Simulation summary

When a C atom (in C6H6N; bonded to H and 2 C; one of 5 alike) of reacted aniline (split into C7H9N (with CH3 from the slab, with no bond to the surface) and H (on O)) on SiO2(101) (α-cristobalite, 4.9 OCH3 nm⁻²) (areal coverage of 0.61 per square nanometer) is calculated with r2SCAN on r2SCAN+rVV10 geometries (remark: other products may be lower), the net Bader charge of the carbon atom in the ground state is -0.20 e, the Bader charge of C with the core hole (hole charge included) is -1.26 e, the increase in the adsorbate's Bader electron population with the core hole (an overestimate of the charge transfer) is 0.13 and the initial-state C 1s CLS range over like atoms (max − min) is 0.22 eV.
We ran r2SCAN on r2SCAN+rVV10 geometries on a C atom (bonded to 3 H and C; one of 6 alike) of intact adsorbed W(NtBu)2(NMe2)2 on pristine NiSi(010) in the Pnma setting with b as the smallest lattice parameter (areal coverage of 0.44 per square nanometer) (remark: the thin slab distorts; the surface is metastable, as it has a lower form; partly dissociated, with a bond stretched by over 18%; a charge-transfer final state, so the main line may lie higher) and found that its Bader charge of C with the core hole (hole charge included) is -1.09 e and its increase in the adsorbate's Bader electron population with the core hole (an overestimate of the charge transfer) is 0.54.
We ran r2SCAN on r2SCAN+rVV10 geometries on a C atom (in a molecule with no bond to the surface; bonded to 3 H and N; one of 2 alike) of intact adsorbed 1,3-dimethylimidazol-2-ylidene on Si(100)-2×1 surface saturated with H–Si–Si–OH dimers, all oriented the same way within a row (areal coverage of 0.85 per square nanometer) (remark: the surface is metastable, as it has a lower form; at best metastable, as a reacted form is lower) and found that its net Bader charge of the carbon atom in the ground state is 0.33 e, its Bader charge of C with the core hole (hole charge included) is -0.76 e, its increase in the adsorbate's Bader electron population with the core hole (an overestimate of the charge transfer) is 0.07 and its initial-state C 1s CLS range over like atoms (max − min) is 0.19 eV.
We ran r2SCAN on r2SCAN+rVV10 geometries on a C atom (bonded to O and Mo, and to O of the surface) of intact adsorbed Mo(CO)6 on bare h-La2O3(0001) (areal coverage of 0.83 per square nanometer) (remark: a bond of the surface opens; a little less sure, as it converged slowly) and found that its Bader charge of C with the core hole (hole charge included) is 0.37 e and its increase in the adsorbate's Bader electron population with the core hole (an overestimate of the charge transfer) is 0.83.
We ran r2SCAN on r2SCAN+rVV10 geometries on a C atom (in C2H6Al; bonded to 3 H and Al; one of 2 alike) of the adsorbed product of the step O-H* + AlMe3 → O-AlMe2* + CH4 on Ge(100)-2×1 surface saturated with H–Ge–Ge–OH dimers, all oriented the same way within a row (areal coverage of 0.78 per square nanometer) (remark: the product may have lower forms) and found that its net Bader charge of the carbon atom in the ground state is -0.61 e, its Bader charge of C with the core hole (hole charge included) is -1.31 e and its increase in the adsorbate's Bader electron population with the core hole (an overestimate of the charge transfer) is 0.10.
We ran r2SCAN on r2SCAN+rVV10 geometries on a surface C atom (bonded to 3 C, and to O of the adsorbate; level with the adsorbate-free surface's top heavy atom) beside reacted atomic O (turned into OH (with H from the slab, on C)) on diamond(100)-(2×1), with one H on each dimer atom (areal coverage of 0.99 per square nanometer) (remark: other products may be lower) and found that its net Bader charge of the carbon atom in the ground state is 0.49 e and its Bader charge of C with the core hole (hole charge included) is -0.44 e.
When a C atom (bonded to H, 2 C and Mg; one of 3 alike) of intact adsorbed MgCp2 on bare monoclinic HfO2(-111) (coverage 0.76 per nm²) is calculated with r2SCAN on r2SCAN+rVV10 geometries (remark: partly dissociated, with a bond stretched by over 18%), the net Bader charge of the carbon atom in the ground state is -0.25 e, the Bader charge of C with the core hole (hole charge included) is -1.32 e, the increase in the adsorbate's Bader electron population with the core hole (an overestimate of the charge transfer) is 0.20 and the initial-state C 1s CLS range over like atoms (max − min) is 0.07 eV.
When a C atom (bonded to 3 H and C; one of 4 alike) of intact adsorbed Si(OEt)4 on clean GaAs(110) (areal coverage of 0.74 per square nanometer) is calculated with r2SCAN on r2SCAN+rVV10 geometries, the net Bader charge of the carbon atom in the ground state is 0.01 e, the Bader charge of C with the core hole (hole charge included) is -1.13 e, the increase in the adsorbate's Bader electron population with the core hole (an overestimate of the charge transfer) is 0.12 and the initial-state C 1s CLS range over like atoms (max − min) is 0.46 eV.
When a C atom (bonded to H, 2 C and Sc, and to Cu of the surface) of intact adsorbed ScCp3 on pristine Cu(111) (areal coverage of 1.14 per square nanometer) is calculated with r2SCAN on r2SCAN+rVV10 geometries (remark: partly dissociated, with a bond stretched by over 18%), the net Bader charge of the carbon atom in the ground state is -0.24 e, the Bader charge of C with the core hole (hole charge included) is -1.26 e and the increase in the adsorbate's Bader electron population with the core hole (an overestimate of the charge transfer) is 0.73.
When a C atom (in a molecule with no bond to the surface; bonded to H, 2 C and Hf; one of 5 alike) of intact adsorbed HfCp(NMe2)3 on Ru(0001), with a full layer of H in fcc hollows (coverage 0.99 per nm²) is calculated with r2SCAN on r2SCAN+rVV10 geometries (remark: at best metastable, as a reacted form is lower; the hole is probably overscreened in this small cell; a charge-transfer final state, so the main line may lie higher), the Bader charge of C with the core hole (hole charge included) is -1.30 e and the increase in the adsorbate's Bader electron population with the core hole (an overestimate of the charge transfer) is 0.46.
When a C atom (bonded to 2 H, C and S) of intact adsorbed EtSH on AlN(0001), with three F for every four top Al atoms (coverage 1.00 per nm²) is calculated with r2SCAN on r2SCAN+rVV10 geometries (remark: the slab has an unscreened polarization field; a bond of the surface opens), the net Bader charge of the carbon atom in the ground state is -0.04 e, the Bader charge of C with the core hole (hole charge included) is -1.05 e and the increase in the adsorbate's Bader electron population with the core hole (an overestimate of the charge transfer) is 0.18.
We ran r²SCAN on a pair made of a substitutional gallium impurity at the silicon site and a substitutional gallium impurity at the silicon site (GaSi–GaSi) in 4H-SiC (4H polytype, charge 0, on the Si site with 4 C at 1.89 to 1.90 Å, atom: C with 3 Si at 1.85 to 1.86 Å and 1 Ga at 1.98 Å, 2.0 Å from the defect) (remark: the ground state's spin is unsure) and found that its net Bader charge on C in the ground state is -2.51 e and its defect-induced change in the Bader charge on carbon is 0.26 e.
We ran r2SCAN on r2SCAN+rVV10 geometries on a C atom (in C2H5O; bonded to 2 H, O and C) of reacted EtOH (split into C2H5O (on Zr) and H (on O)) on clean monoclinic ZrO2(001) slab (areal coverage of 0.93 per square nanometer) (remark: the surface is metastable, as it has a lower form; other products may be lower) and found that its net Bader charge of the carbon atom in the ground state is 0.53 e, its Bader charge of C with the core hole (hole charge included) is -0.55 e and its increase in the adsorbate's Bader electron population with the core hole (an overestimate of the charge transfer) is 0.18.
We ran r²SCAN on a single C atom inserted into amorphous WN (in one cell, at the highest saddle of the easiest endless path, with nearby atoms W 1.92, N 1.94, W 1.98, W 2.14 Å away) (remark: a learned potential made the glass) and found that its Bader charge on C is -0.88 e, its approximate V̄_C per atom is 11.6 Å³ and its displacement of the most displaced host atom (N) is 0.96 Å.
We ran r2SCAN on r2SCAN+rVV10 geometries on a C atom (in C5H5Ni; bonded to H, 2 C and Ni; one of 5 alike) of the adsorbed product of the step O-H* + NiCp2 → O-Ni(C5H5)* + CpH on hydroxylated α-Al2O3(0001), with 15.3 bridging OH per nm² (coverage 0.73 per nm²) (remark: the product may have lower forms) and found that its net Bader charge of the carbon atom in the ground state is -0.15 e, its Bader charge of C with the core hole (hole charge included) is -1.25 e, its increase in the adsorbate's Bader electron population with the core hole (an overestimate of the charge transfer) is 0.20 and its initial-state C 1s CLS range over like atoms (max − min) is 0.17 eV.
When a C atom (bonded to 3 H and N; C-N 1.45 Å) of intact adsorbed Sn(NMe2)4 on distorted form of the adsorbate-free c-TaN(100) surface (areal coverage of 0.65 per square nanometer) is calculated with r2SCAN on r2SCAN+rVV10 geometries (remark: the thin slab distorts; the surface is metastable, as it has a lower form; at best metastable, as a reacted form is lower), the net Bader charge of the carbon atom in the ground state is 0.36 e.